Simulation summary

Task: estimate the r2SCAN result for Ti16Cu2Ag9 (C2/m) (close pair).
Answer: shortest distance between the two Cu atoms 2.607 Å

Task: estimate the r2SCAN result for Mg2CuPt11Ga2 (I4mm, no. 107) (middle pair).
Answer: shortest distance between the two Cu atoms 3.813 Å

Task: estimate the r2SCAN result for CuMo7N8 (Aem2) (middle pair).
Answer: shortest distance between the two Cu atoms 3.959 Å

Task: estimate the r2SCAN result for CuAu11Si2 (Cm, no. 8) (pair in the far arrangement).
Answer: shortest distance between the two Cu atoms 5.061 Å